r²SCAN+D3(BJ) gives tetragonal Cu3In intermetallic in I4/mmm (remark: doubtful: it includes the strain energy of another functional's geometry) an E_f of 0.01 eV per atom.